DFT results

Formula & Space group & Functional & Mixing energy relative to CdZnGa4O8 and CdZnAl4O8 in the F-43m structure [meV per atom] \\
\hline
CdZnAlGa3O8 & R3m & DFT (PBEsol) & 3.822 \\